Calculated properties

compound  case  theory  surface energy per unit area [J/m^2]  experiment
rock-salt vanadium(IV) carbide  (001) surface, 14.6 Å thin film  PBE  1.19  VC (Fm-3m): mean surface energy = 1.35 J/m²